First-principles data

gas-phase reaction BCl2(OH) → BCl2 + OH by r2SCAN-D4//PBE0-D3(BJ) (remark: not checked against measurements) → bond dissociation enthalpy at 298 K 589.4 kJ mol⁻¹
gas-phase reaction SeH(iBu) → SeH + iBu by CCSD(T)//PBE0-D3(BJ) → bond dissociation enthalpy at 298 K 265.7 kJ mol⁻¹
gas-phase reaction SiMe3(NC4H8) → SiMe3 + NC4H8, NC4H8: pyrrolidino by ωB97M(2)//PBE0-D3(BJ) (remark: not checked against measurements) → bond dissociation enthalpy at 298 K 400.4 kJ mol⁻¹
gas-phase reaction In(SiH3)3 → In(SiH3)2 + SiH3 by PBE0-D3(BJ) (remark: not checked against measurements) → bond dissociation enthalpy at 298 K 246.2 kJ mol⁻¹, entropy of reaction at 298 K and 1 bar 160 J/(mol K)
gas-phase reaction La(iPr)3 → La(iPr)2 + iPr by r2SCAN-D4//PBE0-D3(BJ) (remark: not checked against measurements) → bond dissociation enthalpy at 298 K 228.0 kJ mol⁻¹
the gas-phase reaction Co(CO)2(NO)(OH2) → Co(CO)(NO)(OH2) + CO by ωB97M-V//PBE0-D3(BJ) (remark: this method missed its lab check; the functionals disagree widely; spin-contaminated) → bond dissociation enthalpy at 298 K 97.3 kJ mol⁻¹, ΔG (298 K, 1 bar) 52 kJ mol⁻¹, ΔG (500 K, 1 bar) 19 kJ mol⁻¹, ΔG (700 K, 1 bar) -14 kJ mol⁻¹
gas-phase reaction Ge(iPr-amd)2 → Ge(iPr-amd) + iPr-amd, iPr-amd: N,N'-diisopropylacetamidinato by ωB97M(2)//PBE0-D3(BJ) (remark: not checked against measurements) → bond dissociation enthalpy at 298 K 304.0 kJ mol⁻¹
gas-phase reaction Zr(GeH3)(NMe2)3 → Zr(NMe2)3 + GeH3 by PBE0-D3(BJ) (remark: not checked against measurements) → bond dissociation enthalpy at 298 K 276.3 kJ mol⁻¹, entropy of reaction at 298 K and 1 bar 164 J/(mol K)
gas-phase reaction VI2 → VI + I by CCSD(T)//PBE0-D3(BJ) (remark: the program warned about an electronic state; a large T1 diagnostic) → bond dissociation enthalpy at 298 K 328.9 kJ mol⁻¹
the gas-phase reaction Fe(C6H6)(C4H6) → Fe(C4H6) + C6H6, C4H6: butadiene by r2SCAN-D4//PBE0-D3(BJ) (remark: not checked against measurements) → bond dissociation enthalpy at 298 K 230.4 kJ mol⁻¹
the gas-phase reaction GaMe2(NC4H8) → GaMe2 + NC4H8, NC4H8: pyrrolidino by CCSD(T)//PBE0-D3(BJ) (remark: not checked against measurements) → bond dissociation enthalpy at 298 K 340.6 kJ mol⁻¹
gas-phase reaction AlMe(NH2)2 → Al(NH2)2 + Me by ωB97M(2)//PBE0-D3(BJ) (remark: not checked against measurements) → bond dissociation enthalpy at 298 K 358.8 kJ mol⁻¹
the gas-phase reaction BH3(PMe3) → BH3 + PMe3 by PBE0-D3(BJ) (remark: this method missed its lab check) → bond dissociation enthalpy at 298 K 186.6 kJ mol⁻¹, entropy of reaction at 298 K and 1 bar 145 J/(mol K)
gas-phase reaction AlMeCl2(CO) → AlMeCl2 + CO by CCSD(T)//PBE0-D3(BJ) → bond dissociation enthalpy at 298 K 34.6 kJ mol⁻¹
gas-phase reaction LaCl2(OMe) → LaCl2 + OMe by ωB97M(2)//PBE0-D3(BJ) (remark: not checked against measurements) → bond dissociation enthalpy at 298 K 487.5 kJ mol⁻¹
the gas-phase reaction Si(SiH3)Cl3 → SiCl3 + SiH3 by PBE0-D3(BJ) → bond dissociation enthalpy at 298 K 312.6 kJ mol⁻¹, entropy of reaction at 298 K and 1 bar 164 J/(mol K)
gas-phase reaction Mo(CO)6 → Mo(CO)5 + CO by r2SCAN-D4//PBE0-D3(BJ) (remark: this method missed its lab check) → bond dissociation enthalpy at 298 K 170.4 kJ mol⁻¹
gas-phase reaction YCp3(PH3) → YCp3 + PH3 by PBE0-D3(BJ) (remark: not checked against measurements) → bond dissociation enthalpy at 298 K 52.5 kJ mol⁻¹, entropy of reaction at 298 K and 1 bar 145 J/(mol K)
gas-phase reaction ZrF4(NMe3) → ZrF4 + NMe3 by PBE0-D3(BJ) (remark: not checked against measurements) → bond dissociation enthalpy at 298 K 101.9 kJ mol⁻¹, entropy of reaction at 298 K and 1 bar 161 J/(mol K)
the gas-phase reaction ZrF(OMe)3 → ZrF(OMe)2 + OMe by r2SCAN-D4//PBE0-D3(BJ) (remark: not checked against measurements) → bond dissociation enthalpy at 298 K 451.9 kJ mol⁻¹
gas-phase reaction Zn(CF3)Cl → Zn(CF3) + Cl by r2SCAN-D4//PBE0-D3(BJ) → bond dissociation enthalpy at 298 K 435.9 kJ mol⁻¹
gas-phase reaction La(NMe2)3 → La(NMe2)2 + NMe2 by CCSD(T)//PBE0-D3(BJ) (remark: not checked against measurements) → bond dissociation enthalpy at 298 K 330.6 kJ mol⁻¹
the gas-phase reaction Al(iPr)3 → Al(iPr)2 + iPr by ωB97M(2)//PBE0-D3(BJ) (remark: not checked against measurements) → bond dissociation enthalpy at 298 K 302.1 kJ mol⁻¹
gas-phase reaction BH2(OMe) → BH(OMe) + H by ωB97M-V//PBE0-D3(BJ) (remark: not checked against measurements) → bond dissociation enthalpy at 298 K 440.0 kJ mol⁻¹, ΔG (298 K, 1 bar) 405 kJ mol⁻¹, ΔG (500 K, 1 bar) 380 kJ mol⁻¹, ΔG (700 K, 1 bar) 354 kJ mol⁻¹